| compound | space group | case | functional | remark | average B–N bond length over 3 bonds to the defect B [Å] |
|---|---|---|---|---|---|
| wurtzite AlN | P63mc | B on Al's site next to Zr on Al's site, charge +1, C1 symmetry | RPBE at r2SCAN's lattice | the structure may be metastable in r2SCAN; the defect has a further local mode, which wasn't calculated | 1.650 |